Relaxed structures from a DFT study of C2H6 adsorbed on hydroxylated β-Ga2O3(010), with 5.8 terminal OH and 5.8 bridging OH per nm²

They can include metastable forms and reference structures, such as a clean host or a free molecule. Learned potentials proposed many of the starting structures, and made any amorphous part.

A slab (C2Ga48H38O88), relaxed in r2SCAN+rVV10 with the first 64 atoms held:
176
Lattice="11.595 0 0 -2.9132 11.8541 0 0 0 33" pbc="T T F"
H 0.086 2.013 5
H 5.877 2.017 5.003
H 3.481 5.823 5.08
H 9.279 5.826 5.08
H 0.776 6.104 5.14
H 6.575 6.106 5.142
H 3.143 9.469 5.338
H 8.938 9.467 5.337
O 2.661 6.245 5.365
O 8.458 6.245 5.366
O -0.102 5.953 5.536
O 5.697 5.956 5.538
O 2.764 10.25 5.752
O 8.56 10.249 5.751
O -0.211 1.915 5.909
O 5.583 1.913 5.912
H -0.789 7.461 6.334
H 5.008 7.463 6.335
H 4.661 0.448 6.402
H 10.461 0.448 6.402
H -1.98 11.414 6.382
H 3.818 11.414 6.382
H 4.384 3.201 6.571
H 10.173 3.206 6.567
Ga 0.117 4.928 7.009
Ga 5.914 4.929 7.009
Ga 2.827 6.977 6.999
Ga 8.624 6.977 7
O 1.466 0.061 7.066
O 7.263 0.061 7.067
O -1.32 7.886 7.054
O 4.476 7.888 7.054
O 1.3 11.826 7.138
O 7.098 11.827 7.137
O 1.547 3.789 7.156
O 7.344 3.789 7.156
O 4.306 3.982 7.152
O 10.102 3.982 7.155
O 1.374 8.075 7.207
O 7.172 8.075 7.207
Ga 1.709 9.922 7.244
Ga 7.506 9.922 7.244
Ga 1.116 1.959 7.26
Ga 6.912 1.959 7.261
Ga 2.921 4.041 8.534
Ga 8.717 4.042 8.535
Ga 4.236 1.048 8.644
Ga 10.034 1.049 8.644
O 2.686 2.036 8.598
O 8.483 2.036 8.598
O 0.06 5.902 8.586
O 5.857 5.903 8.587
O 2.857 5.961 8.554
O 8.654 5.961 8.554
Ga -0.029 7.827 8.558
Ga 5.768 7.827 8.558
O 0.17 9.835 8.603
O 5.967 9.835 8.604
Ga -1.381 10.825 8.586
Ga 4.416 10.825 8.587
O 2.834 9.941 8.747
O 8.632 9.941 8.747
O 0.025 1.931 8.768
O 5.823 1.93 8.769
O 4.15 3.979 10.047
O 9.948 3.978 10.047
O -1.293 7.88 10.04
O 4.504 7.88 10.04
O 1.542 3.847 10.133
O 7.339 3.847 10.133
Ga -0.035 4.838 10.068
Ga 5.762 4.838 10.069
Ga 2.897 7.002 10.074
Ga 8.694 7.003 10.073
O 1.33 8.013 10.139
O 7.127 8.015 10.139
O 4.276 0.047 10.188
O 10.073 0.048 10.188
Ga 1.33 1.868 10.219
Ga 7.127 1.868 10.22
Ga 1.55 9.991 10.213
Ga 7.347 9.992 10.213
O -1.402 11.813 10.157
O 4.396 11.813 10.158
Ga 2.984 4.042 11.562
Ga 8.782 4.043 11.561
O 0.049 5.901 11.569
O 5.846 5.903 11.569
O 2.814 5.959 11.593
O 8.612 5.96 11.591
Ga -0.127 7.818 11.564
Ga 5.67 7.819 11.565
O 0.091 9.798 11.648
O 5.888 9.8 11.649
Ga 4.353 1.064 11.73
Ga 10.151 1.065 11.732
O 0.173 1.923 11.742
O 5.97 1.923 11.743
O 2.776 2.06 11.655
O 8.574 2.06 11.659
O 2.709 9.937 11.745
O 8.504 9.94 11.747
Ga -1.477 10.811 11.713
Ga 4.319 10.813 11.714
O 4.29 4.009 13.002
O 10.088 4.009 13.001
O -1.414 7.845 13.019
O 4.383 7.843 13.021
Ga 0.082 4.892 13.089
Ga 5.877 4.893 13.087
Ga 2.8 6.954 13.14
Ga 8.596 6.958 13.136
O 4.268 0.026 13.247
O 1.637 3.909 13.172
O 7.433 3.911 13.17
O 1.245 7.942 13.164
O 7.042 7.945 13.162
Ga 1.444 9.954 13.231
Ga 7.24 9.958 13.232
O 10.063 0.032 13.253
Ga 1.411 1.894 13.255
Ga 7.208 1.896 13.259
O -1.437 11.826 13.263
O 4.362 11.827 13.266
Ga 3.208 3.991 14.52
Ga 9.001 3.998 14.513
Ga -0.299 7.849 14.53
Ga 5.499 7.848 14.531
O 0.026 1.969 14.646
O 5.823 1.964 14.645
O 2.793 2.156 14.613
O 8.581 2.166 14.633
O 0.107 5.951 14.612
O 5.904 5.95 14.611
O 0.04 9.695 14.585
O 5.839 9.694 14.585
O 2.857 5.886 14.68
O 8.651 5.892 14.675
O 2.739 9.89 14.741
O 8.536 9.891 14.742
Ga 4.217 1.017 14.812
Ga 10.01 1.028 14.816
Ga -1.407 10.8 14.809
Ga 4.391 10.798 14.809
H 5.747 2.75 15.22
H -0.04 2.757 15.217
H -0.357 5.466 15.337
H 5.449 5.463 15.338
H 3.388 6.393 15.362
H 9.185 6.398 15.357
H 2.206 10.306 15.46
H 8.002 10.306 15.461
O 4.541 4.037 15.863
O 10.325 4.053 15.861
O -1.357 7.517 16.02
O 4.445 7.518 16.023
O 10.231 0.002 16.286
O 1.521 11.848 16.284
H -1.75 8.297 16.421
H 4.062 8.298 16.433
O -1.247 11.545 16.438
O 4.56 11.527 16.443
H 0.833 0.085 16.729
H 6.655 0.096 16.73
H 0.647 11.688 16.682
H 6.441 11.696 16.68
H 4.228 3.999 16.77
H 10.044 3.99 16.777
H 1.29 4.083 16.904
H 2.212 2.576 17.052
C 1.647 3.325 17.61
H -0.174 2.135 17.66
C 0.486 2.669 18.347
H 2.32 3.829 18.309
H -0.111 3.404 18.891
H 0.847 1.938 19.073

A slab (C2Ga48H38O88), relaxed in r2SCAN+rVV10 with the first 64 atoms held:
176
Lattice="11.595 0 0 -2.9132 11.8541 0 0 0 33" pbc="T T F"
H 0.086 2.013 5
H 5.877 2.017 5.003
H 3.481 5.823 5.08
H 9.279 5.826 5.08
H 0.776 6.104 5.14
H 6.575 6.106 5.142
H 3.143 9.469 5.338
H 8.938 9.467 5.337
O 2.661 6.245 5.365
O 8.458 6.245 5.366
O -0.102 5.953 5.536
O 5.697 5.956 5.538
O 2.764 10.25 5.752
O 8.56 10.249 5.751
O -0.211 1.915 5.909
O 5.583 1.913 5.912
H -0.789 7.461 6.334
H 5.008 7.463 6.335
H 4.661 0.448 6.402
H 10.461 0.448 6.402
H -1.98 11.414 6.382
H 3.818 11.414 6.382
H 4.384 3.201 6.571
H 10.173 3.206 6.567
Ga 0.117 4.928 7.009
Ga 5.914 4.929 7.009
Ga 2.827 6.977 6.999
Ga 8.624 6.977 7
O 1.466 0.061 7.066
O 7.263 0.061 7.067
O -1.32 7.886 7.054
O 4.476 7.888 7.054
O 1.3 11.826 7.138
O 7.098 11.827 7.137
O 1.547 3.789 7.156
O 7.344 3.789 7.156
O 4.306 3.982 7.152
O 10.102 3.982 7.155
O 1.374 8.075 7.207
O 7.172 8.075 7.207
Ga 1.709 9.922 7.244
Ga 7.506 9.922 7.244
Ga 1.116 1.959 7.26
Ga 6.912 1.959 7.261
Ga 2.921 4.041 8.534
Ga 8.717 4.042 8.535
Ga 4.236 1.048 8.644
Ga 10.034 1.049 8.644
O 2.686 2.036 8.598
O 8.483 2.036 8.598
O 0.06 5.902 8.586
O 5.857 5.903 8.587
O 2.857 5.961 8.554
O 8.654 5.961 8.554
Ga -0.029 7.827 8.558
Ga 5.768 7.827 8.558
O 0.17 9.835 8.603
O 5.967 9.835 8.604
Ga -1.381 10.825 8.586
Ga 4.416 10.825 8.587
O 2.834 9.941 8.747
O 8.632 9.941 8.747
O 0.025 1.931 8.768
O 5.823 1.93 8.769
O 4.151 3.978 10.047
O 9.947 3.979 10.048
O -1.294 7.88 10.04
O 4.504 7.88 10.04
O 1.542 3.846 10.132
O 7.339 3.848 10.133
Ga -0.035 4.837 10.067
Ga 5.762 4.838 10.069
Ga 2.897 7.002 10.073
Ga 8.694 7.002 10.074
O 1.33 8.015 10.14
O 7.128 8.014 10.14
O 4.276 0.048 10.188
O 10.072 0.049 10.188
Ga 1.33 1.868 10.22
Ga 7.128 1.868 10.221
Ga 1.55 9.992 10.213
Ga 7.347 9.992 10.212
O -1.401 11.813 10.157
O 4.396 11.813 10.159
Ga 2.985 4.04 11.561
Ga 8.781 4.043 11.562
O 0.049 5.902 11.566
O 5.848 5.902 11.569
O 2.814 5.958 11.59
O 8.613 5.961 11.595
Ga -0.128 7.819 11.565
Ga 5.67 7.819 11.566
O 0.09 9.799 11.649
O 5.887 9.8 11.648
Ga 4.354 1.063 11.732
Ga 10.15 1.065 11.732
O 0.172 1.921 11.742
O 5.97 1.923 11.743
O 2.778 2.058 11.658
O 8.573 2.061 11.66
O 2.707 9.942 11.748
O 8.504 9.94 11.746
Ga -1.479 10.812 11.713
Ga 4.319 10.814 11.715
O 4.295 4.008 13.001
O 10.089 4.005 12.999
O -1.413 7.844 13.022
O 4.383 7.84 13.018
Ga 0.084 4.888 13.081
Ga 5.88 4.899 13.091
Ga 2.799 6.952 13.136
Ga 8.597 6.959 13.141
O 1.639 3.905 13.164
O 7.435 3.913 13.173
O 1.247 7.945 13.163
O 7.041 7.943 13.164
Ga 1.442 9.958 13.233
Ga 7.237 9.957 13.23
O 4.263 0.032 13.254
O 10.059 0.031 13.253
Ga 1.411 1.895 13.258
Ga 7.207 1.898 13.259
O -1.437 11.827 13.263
O 4.359 11.83 13.266
Ga 3.212 3.994 14.513
Ga 9.01 3.994 14.515
Ga -0.291 7.846 14.529
Ga 5.493 7.85 14.535
O 0.021 1.966 14.642
O 5.818 1.966 14.645
O 2.782 2.166 14.635
O 8.579 2.165 14.635
O 0.111 5.945 14.601
O 5.906 5.955 14.619
O 0.04 9.694 14.586
O 5.83 9.695 14.578
O 2.852 5.88 14.672
O 8.66 5.889 14.681
O 2.734 9.896 14.746
O 8.536 9.885 14.732
Ga 4.208 1.024 14.82
Ga 10.007 1.023 14.819
Ga -1.41 10.796 14.806
Ga 4.387 10.802 14.81
H -0.042 2.747 15.223
H 5.755 2.747 15.225
H -0.341 5.463 15.333
H 5.447 5.465 15.342
H 3.382 6.401 15.352
H 9.2 6.391 15.361
H 2.2 10.319 15.461
H 8.003 10.277 15.463
O 4.536 4.043 15.868
O 10.333 4.039 15.868
O -1.326 7.499 16.028
O 4.391 7.516 15.997
O 10.228 0.001 16.291
O 1.52 11.849 16.286
H 3.976 8.294 16.38
O -1.245 11.543 16.434
O 4.557 11.52 16.45
H -1.689 8.265 16.483
H 7.519 7.873 16.629
H 0.851 0.126 16.706
H 6.649 0.08 16.741
H 0.644 11.692 16.682
H 6.437 11.706 16.688
H 4.233 4.016 16.779
H 10.031 4.016 16.779
H 6.486 9.174 17.228
C 7.176 8.386 17.535
H 8.9 9.706 17.752
H 6.607 7.66 18.118
C 8.348 8.954 18.324
H 9.049 8.172 18.623
H 8.003 9.45 19.233

A slab (C2Ga48H38O88), relaxed in r2SCAN+rVV10 with the first 64 atoms held:
176
Lattice="11.595 0 0 -2.9132 11.8541 0 0 0 33" pbc="T T F"
H 0.086 2.013 5
H 5.877 2.017 5.003
H 3.481 5.823 5.08
H 9.279 5.826 5.08
H 0.776 6.104 5.14
H 6.575 6.106 5.142
H 3.143 9.469 5.338
H 8.938 9.467 5.337
O 2.661 6.245 5.365
O 8.458 6.245 5.366
O -0.102 5.953 5.536
O 5.697 5.956 5.538
O 2.764 10.25 5.752
O 8.56 10.249 5.751
O -0.211 1.915 5.909
O 5.583 1.913 5.912
H -0.789 7.461 6.334
H 5.008 7.463 6.335
H 4.661 0.448 6.402
H 10.461 0.448 6.402
H -1.98 11.414 6.382
H 3.818 11.414 6.382
H 4.384 3.201 6.571
H 10.173 3.206 6.567
Ga 0.117 4.928 7.009
Ga 5.914 4.929 7.009
Ga 2.827 6.977 6.999
Ga 8.624 6.977 7
O 1.466 0.061 7.066
O 7.263 0.061 7.067
O -1.32 7.886 7.054
O 4.476 7.888 7.054
O 1.3 11.826 7.138
O 7.098 11.827 7.137
O 1.547 3.789 7.156
O 7.344 3.789 7.156
O 4.306 3.982 7.152
O 10.102 3.982 7.155
O 1.374 8.075 7.207
O 7.172 8.075 7.207
Ga 1.709 9.922 7.244
Ga 7.506 9.922 7.244
Ga 1.116 1.959 7.26
Ga 6.912 1.959 7.261
Ga 2.921 4.041 8.534
Ga 8.717 4.042 8.535
Ga 4.236 1.048 8.644
Ga 10.034 1.049 8.644
O 2.686 2.036 8.598
O 8.483 2.036 8.598
O 0.06 5.902 8.586
O 5.857 5.903 8.587
O 2.857 5.961 8.554
O 8.654 5.961 8.554
Ga -0.029 7.827 8.558
Ga 5.768 7.827 8.558
O 0.17 9.835 8.603
O 5.967 9.835 8.604
Ga -1.381 10.825 8.586
Ga 4.416 10.825 8.587
O 2.834 9.941 8.747
O 8.632 9.941 8.747
O 0.025 1.931 8.768
O 5.823 1.93 8.769
O 4.15 3.978 10.047
O 9.948 3.979 10.047
O -1.293 7.879 10.04
O 4.504 7.881 10.04
O 1.542 3.847 10.133
O 7.339 3.848 10.133
Ga -0.035 4.838 10.069
Ga 5.762 4.838 10.068
Ga 2.898 7.002 10.074
Ga 8.694 7.003 10.073
O 1.33 8.013 10.14
O 7.128 8.015 10.139
O 4.276 0.047 10.188
O 10.073 0.049 10.188
Ga 1.33 1.868 10.219
Ga 7.128 1.868 10.22
Ga 1.55 9.991 10.213
Ga 7.347 9.993 10.213
O -1.401 11.813 10.157
O 4.396 11.813 10.158
Ga 2.984 4.042 11.562
Ga 8.782 4.043 11.561
O 0.05 5.901 11.57
O 5.846 5.904 11.568
O 2.815 5.96 11.593
O 8.611 5.96 11.592
Ga -0.127 7.817 11.565
Ga 5.671 7.82 11.565
O 0.091 9.798 11.649
O 5.888 9.801 11.648
Ga 4.354 1.064 11.73
Ga 10.151 1.065 11.733
O 0.173 1.922 11.742
O 5.97 1.922 11.743
O 2.777 2.059 11.658
O 8.574 2.061 11.659
O 2.708 9.938 11.746
O 8.505 9.942 11.746
Ga -1.477 10.813 11.714
Ga 4.319 10.813 11.714
O 4.293 4.008 12.999
O 10.087 4.01 13.001
O -1.413 7.844 13.021
O 4.382 7.845 13.02
Ga 0.082 4.89 13.089
Ga 5.878 4.896 13.087
Ga 2.8 6.953 13.14
Ga 8.596 6.959 13.137
O 4.264 0.027 13.248
O 1.639 3.91 13.17
O 7.432 3.911 13.171
O 1.246 7.942 13.166
O 7.042 7.947 13.16
Ga 1.444 9.955 13.232
Ga 7.24 9.959 13.231
O 10.062 0.033 13.254
Ga 1.413 1.896 13.257
Ga 7.205 1.895 13.26
O -1.436 11.827 13.266
O 4.36 11.827 13.265
Ga 3.214 3.991 14.518
Ga 9 3.996 14.513
Ga -0.296 7.847 14.531
Ga 5.498 7.851 14.53
O 0.019 1.976 14.632
O 5.82 1.96 14.647
O 2.786 2.161 14.632
O 8.578 2.164 14.633
O 0.109 5.948 14.613
O 5.907 5.957 14.608
O 0.041 9.694 14.586
O 5.84 9.696 14.586
O 2.861 5.884 14.68
O 8.653 5.892 14.676
O 2.739 9.893 14.743
O 8.537 9.887 14.739
Ga 4.212 1.017 14.813
Ga 10.009 1.029 14.817
Ga -1.407 10.798 14.809
Ga 4.392 10.8 14.81
H -0.036 2.758 15.212
H 5.73 2.761 15.201
H -0.349 5.463 15.34
H 5.458 5.468 15.338
H 3.393 6.391 15.363
H 9.187 6.396 15.358
H 2.205 10.306 15.463
H 8.003 10.3 15.459
O 4.562 4.045 15.847
O 10.319 4.047 15.865
O -1.349 7.518 16.024
O 4.442 7.52 16.021
O 10.243 0.009 16.29
O 1.508 11.849 16.287
H -1.736 8.299 16.43
H 4.052 8.3 16.426
O -1.26 11.535 16.444
O 4.565 11.533 16.443
H 0.808 0.05 16.733
H 6.665 0.112 16.726
H 0.631 11.685 16.677
H 6.455 11.702 16.687
H 4.271 3.931 16.756
H 1.658 4.035 16.799
H 10.028 4.002 16.779
H 0.81 2.558 17.258
H 3.255 2.202 17.628
C 1.426 3.372 17.642
C 2.679 2.829 18.311
H 0.822 3.96 18.336
H 3.32 3.634 18.684
H 2.425 2.205 19.169
